[DFT-PBEsol] Ru8GeSi7 (P4/mmm), neutral missing Si atom (VSi) (site 1 of 5), cell size N_atoms = 32: DOS within ~0.4 eV of EF = 0.310 states/eV per atom
[DFT-PBEsol] YRh2PdGa4 (R-3m), neutral Ga vacancy (10-fold site), 32-atom cell: DOS within ~0.4 eV of EF = 0.427 states/eV per atom
[r2SCAN+D3(BJ)-ATM] Zr2PdGe2 (C2/m), Si substituting for Ge (next to 1 Ge, 3 Pd and 5 Zr), 1 in 12: DOS within ~0.4 eV of EF = 0.442 states/eV per atom
[DFT (r2SCAN)] Zr5BSn3 (P6_3/mcm), neutral missing Sn atom (VSn), cell size N_atoms = 36: DOS within ~0.4 eV of EF = 0.637 states/eV per atom
[optB88-vdW] CaAg4P2 (P4_2/mnm): DOS within ~0.4 eV of EF = 0.160 states/eV per atom
[DFT (r2SCAN)] MgNiSi (P4/nmm), Au at the Ni position (AuNi), sublattice concentration 1/8: DOS within ~0.4 eV of EF = 0.476 states/eV per atom
[hybrid DFT (HSE06)] Pd7B3 (P6_3mc), neutral missing Pd atom (VPd) (site 3 of 3), cell size N_atoms = 40: DOS within ~0.4 eV of EF = 0.264 states/eV per atom
[DFT (LDA)] L10 AuCu (P4/mmm), Ag at the Au position (AgAu), 25% Ag substitution: DOS within ~0.4 eV of EF = 0.291 states/eV per atom
[DFT (r2SCAN)] WC-type MoN (P-6m2), Sb at the Mo position (SbMo), 12.5% Sb substitution: DOS within ~0.4 eV of EF = 0.472 states/eV per atom
[r2SCAN+rVV10] Co2AlSi2 (P-3m1), Cu at the Al position (CuAl), sublattice concentration 1/6: DOS within ~0.4 eV of EF = 0.362 states/eV per atom
[DFT (r2SCAN)] Mg2Pd5P2 (P4/mmm), Au at the Pd position (AuPd) (14-fold site), sublattice concentration 1/20: DOS within ~0.4 eV of EF = 0.216 states/eV per atom
[DFT (r2SCAN)] CoNi3Cu10 (C2): DOS within ~0.4 eV of EF = 0.587 states/eV per atom, spin polarization near EF = -13.03 %, highest spin magnetic moment among all atomic sites = 1.900 μB, alloy formation enthalpy from the Immm parent compounds Co2Cu5 and Ni2Cu5 = -3.108 meV atom⁻¹
[hybrid DFT (HSE06)] La2Pd3AuSb4 (P-4m2), neutral Sb vacancy (site 2 of 3), 30-atom cell: DOS within ~0.4 eV of EF = 0.308 states/eV per atom
[DFT-PBEsol] MoPt6Ni5 (Cmmm), Ga at the Pt position (GaPt) (next to 2 Mo, 6 Ni and 4 Pt), sublattice concentration 1/18: DOS within ~0.4 eV of EF = 1.178 states/eV per atom, spin polarization near EF = -15.01 %, highest spin magnetic moment among all atomic sites = 0.411 μB
[HISS] Ru4Rh (P-3m1): DOS within ~0.4 eV of EF = 0.674 states/eV per atom
[hybrid DFT (HSE06)] Ti2SnN (P6_3/mmc), As at the Sn position (AsSn), sublattice concentration 1/8: DOS within ~0.4 eV of EF = 0.479 states/eV per atom
[DFT-PBEsol] SmTl (Pm-3m), neutral Sm vacancy, 32-atom cell: DOS within ~0.4 eV of EF = 4.094 states/eV per atom, spin polarization near EF = 85.14 %, M_tot per cell = 89.21 μB, highest spin magnetic moment among all atomic sites = 5.772 μB
[DFT (r2SCAN)] Co8Ge5Si3 (R3), Pd at the Co position (PdCo) (site 4 of 4), sublattice concentration 1/16: DOS within ~0.4 eV of EF = 0.362 states/eV per atom
[hybrid DFT (HSE06)] Hf5In3 (P6_3/mcm): DOS within ~0.4 eV of EF = 0.614 states/eV per atom
[MS1] Y5Pd2Ag (Fmmm): DOS within ~0.4 eV of EF = 1.038 states/eV per atom
[DFT-PBEsol] Sc6As2P3S (P-1), Zr at the Sc position (ZrSc) (next to 1 As, 3 P and 2 S), sublattice concentration 1/18: DOS within ~0.4 eV of EF = 0.242 states/eV per atom
[DFT (r2SCAN)] Mg4Sc5Au (P4/mmm), Mn at the Mg position (MnMg) (8-fold site), sublattice concentration 1/16: DOS within ~0.4 eV of EF = 0.849 states/eV per atom
[v2-sregTM] Mg3ZrPt2 (Pmc2_1), neutral missing Mg atom (VMg) (next to 8 Mg, 5 Pt and 2 Zr), cell size N_atoms = 24: DOS within ~0.4 eV of EF = 0.538 states/eV per atom
[r2SCAN+D3(BJ)-ATM] In3B2P2As3 (Cm): DOS within ~0.4 eV of EF = 0.043 states/eV per atom
[DFT (r2SCAN)] TaNb3Al12 (P2/m), neutral missing Al atom (VAl) (site 2 of 6), cell size N_atoms = 32: DOS within ~0.4 eV of EF = 0.349 states/eV per atom
[hybrid DFT (HSE06)] D022 TaPd3 (I4/mmm), Rh substituting for Ta, 1 in 9: DOS within ~0.4 eV of EF = 0.328 states/eV per atom
[DFT (r2SCAN)] Sc6P2Te3S (P-1): DOS within ~0.4 eV of EF = 0.450 states/eV per atom
[DFT-PBEsol] L12 Fe3Pt (Pm-3m), Ti substituting for Pt, 1 in 8 (remark: doubtful): DOS within ~0.4 eV of EF = 1.264 states/eV per atom, spin polarization near EF = -24.96 %, M_tot per cell = 60.77 μB, highest spin magnetic moment among all atomic sites = 2.524 μB
[hybrid DFT (HSE06)] SrRhGa6 (P4/mmm), neutral missing Sr atom (VSr), cell size N_atoms = 32: DOS within ~0.4 eV of EF = 0.314 states/eV per atom
[DFT-PBEsol] Fe6CoGe (P4/mmm), Ga at the Co position (GaCo), sublattice concentration 1/4: DOS within ~0.4 eV of EF = 0.885 states/eV per atom, spin polarization near EF = -18.29 %, M_tot per cell = 55.24 μB, highest spin magnetic moment among all atomic sites = 2.418 μB
[r2SCAN+SOC] Cu3AsSe4 (P-43m): DOS within ~0.4 eV of EF = 0.417 states/eV per atom
[r2SCAN+SOC] Mg3Ag4Al (I4/mmm), Au substituting for Mg (14-fold site), 6.67% Au: DOS within ~0.4 eV of EF = 0.236 states/eV per atom